DFT results

La2O2(CN2) (P-3m1) | DFT-r2SCAN | mean electron effective mass 1.80 m_e
NaRhBr4 (C2/m) | r2SCAN+rVV10 | electron mass within layers 1.1 m_e | electron density of states mass 4.2 m_e | effective density of conduction states at 300 K 2.1e+20 per cm³ | distance to the next conduction band 0.47 eV | hole mass 1.4 m_e | hole mass within layers 1.1 m_e
MgFe2 (P63/mmc) | DFT-r2SCAN | bulk modulus 96 GPa
Ce2Ir3Be (R-3m) | DFT-r2SCAN | interband ε2 (3 eV) 25 | interband ε2 (5 eV) 10
CaPuTi2O6 (Pc) | r2SCAN+U | volume 11.7 Å³/atom
ZnSc2VO6 (P1) | DFT-HSE06 | calculated band gap 2.85 eV
Ti4CuAlC2 (P-6m2) | DFT-r2SCAN | reflectance (450 nm) 44 % | reflectance (550 nm) 44 % | reflectance (633 nm) 42 % | reflectance (650 nm) 43 %
Ba4CaCu2Fe4F28 (C2) | r2SCAN+U | net magnetic moment 0.00 μB/atom